Computed values

Formula  Symmetry  Case  Theory  Remark  Result
indium zinc oxide (amorphous, 1 In per 5 Zn)  -  O atom (bonded to 1 In and 3 Zn; 2.87 Å from the defect) at an O vacancy holding one H (charge +1; as H on metal; the missing O was bonded to 2 In and 1 Zn; nearest metals Zn at 2.0 Å, In at 2.1 Å, In at 2.5 Å, Zn at 2.8 Å and Zn at 3.2 Å)  LAK on r2SCAN geometries  such values missed their lab check; a learned potential made the glass  ¹⁷O C_Q -2.03 MHz
gas-phase abstraction reaction between Co(acac)2 and chlorine atoms producing Co(CH3C(O)CHC(CH2)O)(acac) plus HCl  -  acac: acetylacetonate  ωB97X-D3(BJ)  -  activation entropy at 298 K and 1 bar (from separated reactants, quintet path) -109.3 J/(mol K); zero-point contribution to the activation enthalpy (from separated reactants, quintet path) -18.0 kJ/mol
post-reaction complex of the ligand exchange RuF5 + Al(CH3)2Cl → RuClF4 + Al(CH3)2F in the gas phase  -  quartet state  PW6B95-D3(BJ)//ωB97X-D3(BJ)  not checked against measurements  enthalpy at 298 K with respect to the infinitely separated reactants -240.6 kJ mol⁻¹
clean (0001) surface of ruthenium  -  band of the bend of SiH bonded to three Ru (mixed with the antisymmetric stretch of H bonded to Ru and Si; the 2nd highest in wavenumber of 3 such; one mode per cell) at the reacting site before the step Cl* + SiH3* → SiH3Cl (earlier: SiH3Cl dissociates at its bond to Cl), simulation cell of 1.0 nm²  PBEsol  not checked against measurements  infrared intensity per cell for polarization perpendicular to the surface 0.8 km/mol
BH3* → BH2* + H* on Ir(111) with 2.5 Me-amd per nm²  -  1.61 nm² cell, Me-amd: N,N'-dimethylacetamidinate  r2SCAN+rVV10//rev-vdW-DF2  the same calculation in rev-vdW-DF2 missed its lab check on clean surfaces' barriers; no saddle was found on the path; the clean surface's cell may differ in width; the clean surface's value is doubtful; further bonds break past the saddle  difference in the proposed energy profile's maximum, precovered minus clean surface, with the gas phase as energy zero 0.20 eV
Al1 In1 P2  No. 115  Cu on the In site, at the chemical-potential limit giving the lowest formation energy, Δμ(Cu) = -0.08 eV, Δμ(In) = -0.54 eV (elemental references)  r2SCAN with HSE06 band edges  the defect may not keep this charge in a larger cell; not checked against measurements  defect formation energy of the +1 charge state for EF at the valence band edge 1.87 eV
(110) face of bare tantalum  -  ordered monolayer of the thiol C18H38S (R-SH → RS* + ½ H2, R = octadecyl), packing density 4.35 molecules/nm², 1 per supercell  optB88-vdW on rev-vdW-DF2 geometries  not checked against measurements  energy change per molecule on reaction of the gas with the uncoated surface (negative if energy is released) -4.72 eV
reaction SiH2I2* → SiH2I* + I* on Si-terminated IrSi(011) (axes b < a < c) precovered with 4.4 PF3 per nm²  -  A = 1.57 nm²  r2SCAN+rVV10//rev-vdW-DF2  the same calculation in rev-vdW-DF2 missed its lab check on clean surfaces' barriers  forward activation barrier from the adsorbed reactant 1.16 eV; transition-state energy referenced to the vapor-phase reactant 0.74 eV
copper  No. 225  interstitial N paired with Ir substituting for Cu, 108-site cell, d_pair = 4.07 Å, 1 host neighbor in common, CN(N–Cu) = 6  PBEsol on rescaled r2SCAN geometries  not checked against measurements; may not be converged with the k-mesh  pair binding energy (positive when binding is favorable) -0.002 eV
VN  P-6m2  dissolved Ag, rich limits set by the pure elements or spontaneous vacancies, ignoring other compounds  PBEsol on r2SCAN geometries  not checked against measurements; this route is in doubt  equilibrium activation energy for diffusion by the interstitial mechanism, relative to its most stable site (V-rich limit) 9.78 eV; equilibrium activation energy for diffusion by the interstitial mechanism, relative to its most stable site (N-rich limit) 12.54 eV
gallium zinc oxide (amorphous, 1 Ga per 1 Zn)  -  O atom (bonded to 1 Ga and 3 Zn at 1.82 to 2.13 Å), quenched structure 6, no defects  r2SCAN with semicore states  such values missed their lab check; a learned potential made the glass  ¹⁷O C_Q 3.12 MHz
pristine (0001) facet of hexagonal-phase La2O3  -  Si atom (bonded to 2 C and 2 N, and to O of the surface) of intact adsorbed SiMe2(NMe2)2, adsorbed at an areal density of 0.83/nm²  r2SCAN on r2SCAN+rVV10 geometries  a little less sure, as it converged slowly  q_Bader(Si) with the core hole (hole charge included) 2.33 e; adsorbate's uptake of Bader electrons in response to core ionisation (overstates the charge transfer) 0.30
Rh(cyclo[CCHCHCHCH]) adsorbed on Al/Rh-terminated RhAl(110) precovered with 3.0 Cl per nm²  -  1.01 nm² cell  r2SCAN+rVV10//rev-vdW-DF2  the same calculation in rev-vdW-DF2 missed its lab check on clean surfaces; it binds differently on the clean surface  shift in adsorption energy vs. the clean surface (positive if weaker) -0.24 eV
protolytic cleavage of a ligand from MoF6 by CH3C(O)OH yielding Mo(CH3C(O)O)F5 and HF in the gas phase  -  -  CCSD(T)//ωB97X-D3(BJ)  the same calculation in ωB97M-V missed its lab check on activation energies; its basis overbinds saddles with such heavy atoms, so the barrier is probably too low  ΔH‡(298 K) relative to separated reactants on the singlet surface 27.6 kJ mol⁻¹
amorphous In-Ga-Zn-O (In:Ga:Zn = 2:1:3)  -  Zn atom (neighbours O at 1.98, 1.98 and 2.00 Å; H at 1.62 Å; nearest metal Zn at 2.71 Å; 1.62 Å from the defect) at an O vacancy with one H 2.9 Å away (charge 0; as H on metal; the missing O was bonded to 3 In; the metals nearest to the vacant site are In at 2.1 Å, In at 2.5 Å, In at 2.6 Å, Ga at 2.7 Å and Ga at 3.1 Å)  HSE06 on r2SCAN geometries  not checked against measurements; a learned potential made the glass; the structure isn't a minimum in HSE06; it may ionize in a larger cell; the isotropic part lacks core polarization; this form is never the stable one in HSE06  isotropic HFCC of ⁶⁷Zn 10.1 MHz; smallest-magnitude ⁶⁷Zn A-tensor principal component 9.3 MHz; ⁶⁷Zn hyperfine principal value (intermediate in magnitude) 9.4 MHz; largest-magnitude principal value of the ⁶⁷Zn hyperfine tensor 11.7 MHz
EtSH/Re(0001) (clean surface)  -  not dissociated, surface concentration 0.95E14 cm-2  r2SCAN+rVV10  at best metastable, as a reacted form is lower in r2SCAN+rVV10  shortest adsorbate–surface S–Re distance 2.37 angstrom; maximum change in S–H bond length upon adsorption 0.023 angstrom; maximum change in S–C bond length upon adsorption 0.016 angstrom